DFT results

According to r²SCAN on HSE06 geometries, a Cu-for-Zn substitution complexed with interstitial H (Cu(Zn)–H(i)) in wurtzite zinc monoxide (charge +1, spin 1/2, about Cs symmetry, nucleus: Cu with 3 O at 1.84 to 1.90 Å and 1 H at 1.99 Å, part of the defect and with the most spin) (remark: not checked against measurements; rough, as it's sensitive to the k-mesh) has a nuclear quadrupole coupling constant e²qQ/h of ⁶³Cu of 5.17 MHz.
According to HSE06-D3(BJ)//r²SCAN+rVV10, the reaction Hf* + F* + HCOOH(g) → Hf(HCOO)* + HF(g) at a top Hf atom (originally bonded to already come out onto the surface, 6.3 Å from its site, and has 6 F) on F-terminated m-HfO2(-111) (18.3 F nm⁻²) (1.31 nm² cell of a rebuilt version of the surface) (remark: not checked against measurements; the surface has many rebuilt forms, and lower ones may exist; the surface is metastable, as it has a lower form) has a reaction energy of ligand uptake of -0.06 eV.
At the DFT-r2SCAN level, a vacant O site with 2 additional H near the a-SiO2/a-InGaZnO4 interface (model #2) (in the amorphous SiO2, 5.7 Å away from interface 1) (remark: one site in one model; the passivant doesn't stay bonded at the defect; not checked against measurements) shows a total detachment energy of 2 H to free atoms at unchanged charge state +2 of 4.68 eV.
According to r²SCAN + T-matrix and Boltzmann transport, a Sn-for-In substitution (Sn(In)) in zinc-blende indium monoarsenide (charge state +1, free-carrier scattering neglected, defect concentration 1 × 10²⁰ cm⁻³) (remark: this method missed its lab check on dopants that give free carriers; the defect's scattering is probably a little low; the host's gap nearly or wholly closes in this functional) has a lattice thermal conductivity at 300 K with defect scattering from force-constant changes only of 22.0 W/(m K).
According to PBEsol ΔSCF on r²SCAN+rVV10 geometries, a surface Si atom (bonded to 2 H and 2 Si; 0.1 Å above the adsorbate-free surface's top heavy atom) beside reacted AlHMe2 (inserted into a surface Si-Si bond) on hydrogen-passivated Si(100)-2×1 surface with a single H on every dimer atom (adsorption density 0.85 nm⁻²) (remark: its lab check passed, but had no case like this; other products may be lower) has a Si 2p3/2 core ionization energy (relative to the vacuum level of the surface with no adsorbate, calibrated using one experimental peak) of 104.76 eV and a Si 2p3/2 BE shift from the substrate signal of 0.77 eV.
According to RPBE, H2 adsorbed on Mo(110), with half a layer of O in threefold hollows (2×1) (coverage 0.89 per nm², intact) has a shortest H-Mo bond length between adsorbate and surface of 1.98 Å.
At the r²SCAN + Landauer transport level, the junction with 7 monolayers of bcc W(110) between two fcc Cu(111) electrodes (bottom-to-top order, 9:7:9 commensurate interface supercell (surface cells per layer), max. strain 1.7%, layer-to-layer twist of close-packed rows 7°, then 7°, top electrode twinned with respect to the bottom one) (remark: this method missed its lab check on sharp joins of pure metals; an idealized interface) shows a RA product of 3.98 fΩ m², a mean reflection coefficient for electrons of 81.6 % and an area-normalised Landauer conductance, G/A of 0.2049 ×10¹⁵ S/m².
According to DFT-PBEsol, the band of the bend of SiH bonded to two Ge and Si (2 modes per cell) at the reacting site after the step GeH4(g) → GeH3* + H* (at the two atoms of one dimer (bare Si and bare Si)) on clean Si0.25Ge0.75(001)-2×1 (cell area 2.5 nm²) (remark: the product may have lower forms) has an intensity-weighted centroid of the harmonic frequencies of 573 cm-1.
According to r²SCAN+rVV10//rev-vdW-DF2, a (10-12)-oriented surface of hexagonal niobium disilicide (P6422) (outer planes as cut: Si/NbSi/Nb/NbSi at depths of 0.0/0.4/0.8/1.3 Å) (remark: not checked against measurements) has a γ_surf (at mid-range chemical potentials) of 2.88 J m⁻².
At the DFT-HSE06 level, interstitial F in amorphous In-Ga-Zn oxide (In:Ga:Zn = 1:3:2) (Fermi level at the conduction band minimum, against ½F2) (remark: a learned potential made the glass; not checked against measurements) shows a σ(E_f) over sites, q = -1 of 0.20 eV.
According to ωB97X-D3(BJ), gaseous SnFCl3⁺ (doublet, cation of: trichlorofluorotin) has a zero point energy (ZPE) of 0.154 eV, a lowest harmonic frequency of 79 cm-1 and a maximum harmonic vibrational wavenumber of 718 cm-1.
At the a collision-limit estimate on ωB97M-V//PBE0-D3(BJ) level, the gas-phase reaction SnEt3 → SnEt2 + Et (remark: not checked against measurements) shows a log10 k∞ (s⁻¹), upper bound, 200 °C of 2.5, a log10 k∞ (s⁻¹), upper bound, 300 °C of 5.5 and a log10 k∞ (s⁻¹), upper bound, 400 °C of 7.5.
At the harmonic transition-state theory on rev-vdW-DF2 level, the reaction Al(CH2CHCH2)(C2H5)* → Al(CH2CHCH2)* + C2H5* on Al/Ni-terminated NiAl(110) (remark: this method missed its lab check on barriers) shows a 200 °C forward rate constant, log10(k/s⁻¹) of 4.3, a 300 °C forward rate constant, log10(k/s⁻¹) of 5.8, a 400 °C forward rate constant, log10(k/s⁻¹) of 6.9 and a log10 of the backward rate constant in site⁻¹ s⁻¹ at 300 °C and unit coverages of 9.7.
According to B2GP-PLYP-D3(BJ)//ωB97X-D3(BJ), dissociative electron capture by gaseous MoOBr4 to give MoBr4 + O⁻ (remark: not checked against measurements) has a 0 K thermochemical threshold energy of 3.62 eV.
At the rev-vdW-DF2 level, an ordered monolayer of the phosphonic acid C12H27O3P (R-PO(OH)2 → RPO3* + H2, R = dodecyl) on bare Au(111) (4.58 molecules per nm², 1 per cell) (remark: not checked against measurements; without the herringbone reconstruction) shows a reaction energy per molecule relative to the uncoated surface and gas-phase molecules (negative = favorable) of 0.35 eV, an area-normalised energy of reaction between the uncoated substrate and the vapour (negative when exothermic) of 1.6 eV/nm² and a bare-surface work function Φ0 of 5.44 eV.
At the DFT-HSE06 level, a N-for-O substitution (N(O)) in monoclinic zirconium oxide (S = 1/2 center of charge 0 and roughly C1 symmetry, on the O site coordinated by 3 Zr at 2.09 Å on average) (remark: this charge is never the stable one) shows a combined contribution of all nitrogen atoms to the net spin magnetisation of 0.85 electrons, a combined contribution of all oxygen atoms to the net spin magnetisation of 0.15 electrons and a combined contribution of all zirconium atoms to the net spin magnetisation of 0.00 electrons.
According to HSE06 ΔSCF on r²SCAN geometries, a Ga atom (neighbours O at 1.79, 1.83, 1.92, 1.99 and 2.12 Å; nearest metal Ga at 2.88 Å; 2.44 Å from the defect) at interstitial H (charge +1; as a hydroxyl; nearest metals Ga at 2.4 Å, In at 2.6 Å, Ga at 2.9 Å, In at 3.0 Å and In at 3.2 Å) in amorphous In-Ga oxide (In:Ga = 1:1) (remark: not checked against measurements; a learned potential made the glass; without the cell's charged background, about 0.2 eV higher per unit of positive charge) has a Ga 2p chemical shift in binding energy, referenced to the average of all Ga sites in the defect-free film of 0.13 eV.
According to DFT-HSE06, Ag on W's site in free-standing monolayer 2H-WS2 (remark: such values missed their lab check) has an ε(−/2−) − Ev of 2.59 eV, an Ec − ε(−/2−) of -0.23 eV and an ε(-1/-2) vs. vacuum of -3.52 eV.
At the BEEF-vdW on rescaled rev-vdW-DF2 geometries level, As in place of one Si atom 4.9 Å below the Ni/Si-terminated NiSi(111) surface (axes b < a < c) (remark: the same calculation in rev-vdW-DF2 missed its lab check on pure metals) shows a substitutional incorporation energy (As source: gaseous AsH3 minus 3/2 H2, Si sink: crystalline Si) of -0.01 eV.
According to DFT-PBEsol, wurtzite Al0.75Sc0.25N with O on 12.5% of the anion sites and compensating vacancies on 4.17% of the cation sites (stress-free, one quasi-random Al34Sc12N42O6 cell) (remark: not checked against measurements) has a unit-cell parameter a of 3.235 Å and a c-axis length of 4.967 Å.
At the CCSD(T)//ωB97X-D3(BJ) level, the gas-phase dissociative ionization e⁻ + Nb(OEt) → Nb + OEt⁺ (rearranged) + 2 e⁻ (remark: not checked against measurements) shows a 0 K thermochemical threshold energy of 10.64 eV.
According to DFT-r2SCAN, an In atom (bonded to 5 O; to 6 O without the defect; 2.26 Å from the defect) at an O vacancy (charge 0; the missing O was bonded to 2 In, 1 Ga and 1 Zn; nearest metals Ga at 1.6 Å, In at 1.9 Å, Zn at 2.0 Å, In at 2.3 Å and In at 3.6 Å) in amorphous phase of InGaZnO4 (270 K/ps quench) (remark: not checked against measurements; a learned potential made the glass; with the core hole its sign may differ) has an initial-state indium 1s core-electron binding energy minus its mean value in the film without defects of 0.40 eV and a change in the atom's initial-state In 1s binding energy on introducing the defect of 0.31 eV.
At the rev-vdW-DF2 level, ring-C6 adsorbed on Si-terminated tetragonal WSi2(112) (ring-C6: a ring of bare carbon atoms) (remark: the surface itself rearranges; a pose that displaces a surface atom is lower) shows a q_Bader(ads) of -3.43 e, a ΔΦ upon adsorption (1 adsorbate per 1.24 nm²) of 0.16 eV and a maximum harmonic vibrational wavenumber of the adsorbate of 1319 cm-1.
At the DFT-r2SCAN level, a Zr-for-In substitution complexed with an O interstitial (Zr(In)–O(i)) in bixbyite indium sesquioxide (Ia-3) (charge state +1, at the In site coordinated by 6 O at 2.13–2.23 Å) (remark: such values missed their lab check) shows an O 1s binding energy shift relative to defect-free bulk in the initial-state approximation (single atom 1.0 Å from the defect centre) of 2.18 eV, an O 1s binding energy shift relative to defect-free bulk in the initial-state approximation (single atom 1.5 Å from the defect centre) of 2.66 eV, an O 1s binding energy shift relative to defect-free bulk in the initial-state approximation (single atom 2.1 Å from the defect centre) of 0.37 eV, an average change in oxygen 1s binding energy from its perfect-crystal value for 2 atoms 2.3 Å from the defect center (initial-state approximation) of 0.40 eV, an O 1s binding energy shift relative to defect-free bulk in the initial-state approximation (single atom 2.9 Å from the defect centre) of 0.43 eV and an O 1s binding energy shift relative to defect-free bulk in the initial-state approximation (single atom 3.1 Å from the defect centre) of 0.44 eV.
According to LAK, oxygen vacancy in TiN(001)/m-HfO2(010)/TiN(001) stack (+7.5 O/nm²) (in monoclinic HfO2, 4.1 Å from the outermost electrode layer at interface 1, site with 3 Hf nearest neighbours, areal density 9.4×10¹³ cm⁻²) (remark: one site in one model; the defect moves or rebonds away from this site; includes another atom's leaving its site; only metastable here) has an electron transfer to the electrode from the defect (QTAIM/Bader), number of electrons of 1.04.
According to LAK on r²SCAN geometries, an In atom (bonded to 6 O at 2.12 to 2.33 Å) in a-InGaZnO (In:Ga:Zn = 1:1:4) (pristine structure from quench run 2) (remark: such values missed their lab check, which had only other elements; a learned potential made the glass) has a ¹¹⁵In C_Q of -146 MHz.
According to PBE0-D3(BJ), gaseous Bi(iBu)3 has a magnitude of the dipole moment of 0.28 D, a HOMO energy level of -6.18 eV, a calculated E_gap (HOMO-LUMO) of 5.96 eV, a zero-point vibrational energy (ZPVE) of 955.4 kJ mol⁻¹, a standard absolute molar entropy, 298 K of 599 J/(mol K) and a harmonic IR peak position of the most intense band of 3116 cm-1.
According to r²SCAN on HSE06 geometries, a P-for-Si substitution complexed with a vacant N site (P(Si)–Va(N)) in β-trisilicon tetranitride (charge +1, spin 1/2, on the N site with 3 Si at a mean 1.74 Å, about C1 symmetry, nucleus: Si with 3 N at 1.73 to 1.75 Å, 2.96 Å from the atom with the most spin) (remark: this charge is never the stable one) has a spin-up minus spin-down electron count in the atom's Voronoi cell of 0.193 electrons.
At the PBEsol ΔSCF on r²SCAN+rVV10 geometries level, a surface Sn atom (bonded to 5 O, and to O of the adsorbate; 1.4 Å below the adsorbate-free surface's top heavy atom) beside the adsorbed product of the step MoO2Cl2 → MoO2Cl* + Cl* on clean (110) face of SnO2 in the rutile structure (adsorption density 0.78 nm⁻²) (remark: its lab check passed, but had no case like this; its calibration, in a metal, may not carry over; the product may have lower forms) shows a Sn 3d5/2 core ionization energy (relative to the vacuum level of the surface with no adsorbate, calibrated using one experimental peak) of 493.01 eV.
According to r²SCAN-D4//ωB97X-D3(BJ), the gas-phase dissociative ionization e⁻ + Ta(NtBu)H3 → Ta(NtBu)H2 + H⁺ + 2 e⁻ (remark: not checked against measurements) has a 0 K thermochemical threshold energy of 16.93 eV.
According to vdW-DF2, AlMe2(OiPr) adsorbed on TiN(111), with a full layer of NH in the places of the next N (intact molecule, surface coverage 1.08 nm^-2) (remark: an idealized termination) has a shortest Al-N bond length between adsorbate and surface of 2.06 Å.
According to DFT-HSE06, the F-for-O substitution in amorphous In-Ga oxide with 3 In to every 1 Ga (oxygen site, original nearest neighbors: Ga 1.91 Å, In 2.20 Å, In 2.21 Å, In 2.33 Å) (remark: a learned potential made the glass; not checked against measurements; one site in one model) has an Ec − ε(+/−) of -0.79 eV.